Computed values

hybrid DFT (HSE06) run on Zr3RhSi3Ge2 [P-62m] finished: calculated energy band gap = 0.00 eV
DFT (PBEsol) run on CaYSeS [R3m], shear strain of +3.6% between the [0001] and [1-100] directions finished: calculated energy band gap = 0.00 eV
hybrid DFT (HSE06) run on CsKPbF6 [P3m1], -3% biaxial strain parallel to (0001), zero out-of-plane strain finished: calculated energy band gap = 5.64 eV
HSE12s run on Zr2Cd3 [P4/nmm] finished: calculated energy band gap = 0.00 eV
DFT (PBEsol) run on CdLaLuSiO6 [R3] finished: calculated energy band gap = 3.38 eV
DFT (r2SCAN) run on ordered Si0.5Ge0.25Sn0.25 [Fmm2], uniaxially strained by +1.5% along [001] finished: calculated energy band gap = 0.00 eV
N12 run on trigonal LiNbO3, (11-20)-plane biaxial strain: +1% finished: calculated energy band gap = 3.63 eV; vs measured: unstrained LiNbO3 (trigonal, R3c): band gap 4.0 eV
HSEsol run on Ba2AgO2Cl [R-3m] finished: calculated energy band gap = 3.95 eV
HISS run on CsNaPdH2 [I4mm] finished: calculated energy band gap = 1.01 eV
hybrid DFT (HSE06) run on CaIr2SiPb [I4mm], cell parameters taken from CaIr2SiGe finished: calculated energy band gap = 0.00 eV
HISS run on LaGaSe2 [Pmn2_1] finished: calculated energy band gap = 2.41 eV
r2SCAN+SOC run on BaSr2Ca3 [P4/mmm] finished: calculated energy band gap = 0.00 eV
HSE06+D3 run on PtS2Cl2 [C2/m], uniaxially strained by +2.4% along [010] finished: calculated energy band gap = 1.09 eV
DFT (r2SCAN) run on BaSrHgAs2 [Cmc2_1] finished: calculated energy band gap = 0.42 eV
hybrid DFT (HSE06) run on RhAs [P6_3/mmc], cell parameters taken from RhSb finished: calculated energy band gap = 0.00 eV; vs measured: unstrained RhAs (B31, Pnma): band gap 0 eV (a metal, no gap)
WC run on YAuO2 [R-3m] finished: calculated energy band gap = 2.55 eV
hybrid DFT (HSE06) run on HfZnGa2 [P4/mmm], cell parameters taken from TiZnGa2 finished: calculated energy band gap = 0.00 eV
DFT (r2SCAN) run on PtRhB2 [I-4m2], pressure: 4.5 GPa finished: calculated energy band gap = 0.00 eV
DD-r2SCANH run on Cs3NbSe3Te [R3m] finished: calculated energy band gap = 3.58 eV
r2SCAN-L run on Ni3Ge [P6_3/mmc], uniaxially strained by +2.4% along [1-100] finished: calculated energy band gap = 0.00 eV
hybrid DFT (HSE06) run on zincblende Si0.5Ge0.5, (110)-plane biaxial strain: -1% finished: calculated energy band gap = 0.99 eV; vs measured: Si0.5Ge0.5 (alloy, amorphous): optical gap 1.45 eV (film, hydrogenated a-Si,Ge:H, about 50 at.% Ge, glow discharge, Tauc plot)
hybrid DFT (HSE06) run on ordered LuW0.5Mo0.5 [P4mm] finished: calculated energy band gap = 0.00 eV
DFT (r2SCAN) run on SrNiZn2 [R3m], cell parameters taken from SrNiCu2 finished: calculated energy band gap = 0.00 eV
DFT (r2SCAN) run on Ca2ScC3 [Immm] finished: calculated energy band gap = 0.00 eV
BLYP run on Y6C2NO3 [C2/m] finished: calculated energy band gap = 0.00 eV
HSEsol run on Ge3C [C2/m] finished: calculated energy band gap = 0.00 eV
DFT (r2SCAN) run on MAX-phase V2GaC, (0001)-plane biaxial strain: -1.5% finished: calculated energy band gap = 0.00 eV
DD-RSH-CAM run on beta-cristobalite SiO2 [I-42d], +3% biaxial strain in the (100) plane finished: calculated energy band gap = 10.86 eV; vs measured: unstrained SiO2 (phase not stated): band gap 9.0 eV (300 K)
DD-r2SCANH run on RaSrSe2 [R-3m] finished: calculated energy band gap = 3.68 eV
DFT (r2SCAN) run on TiMoSi4 [F222] finished: calculated energy band gap = 0.00 eV
hybrid DFT (HSE06) run on Cs3RbTlBr5 [P1] finished: calculated energy band gap = 4.82 eV
DSH run on cubic CdO2 finished: calculated energy band gap = 4.39 eV